Computed values

When the (100) face of Bi<sub>2</sub>NiMnO<sub>6</sub> (bismuth nickel manganese oxide) (space group C2/c) is calculated with r²SCAN+U, the surface energy is 1.0 J/m².

We ran DFT (r2SCAN) on the (0001) surface of CaTiTeO6 (space group P312) (another cut) (remark: may be polar) and found that its surface energy is 2.1 J/m².